Computed values

| crystal | system | method | remark | initial-state O 1s core-level binding energy shift relative to the O average in the defect-free film [eV] | initial-state oxygen 1s core-electron binding energy minus that of the same atom without the defect [eV] |
|---|---|---|---|---|---|
| amorphous form of InGaZnO₄ | O atom (bonded to 3 In and 1 Zn; 3.45 Å from the defect) at interstitial H (charge +1; as a hydroxyl; nearest metals In at 2.5 Å, In at 2.7 Å, In at 2.7 Å, Ga at 2.7 Å and Ga at 2.8 Å) | r²SCAN | not checked against measurements; a learned potential made the glass; without the cell's charged background, about 0.2 eV higher per unit of positive charge; with the core hole its sign may differ | -0.25 | 0.15 |